First-principles data

Calculations on Sc<sub>6</sub>S<sub>2</sub>OSe<sub>6</sub> (Imm2, orthorhombic) ((001)-plane biaxial strain: -3.6%) with DFT (PBEsol) yield a volume of 29.0 Å³ per atom.
With hybrid DFT (HSE06), we obtain for Mg4HgO5 (I4/m) an onset of strong absorption (10 per μm) of 3.813 eV, a reflectance at 589 nm of 12.15 %, a refractive index at 589 nm of 2.070, an extinction coefficient at 589 nm of 0.000, a refractive index at 193 nm of 1.715 and an extinction coefficient at 193 nm of 0.514.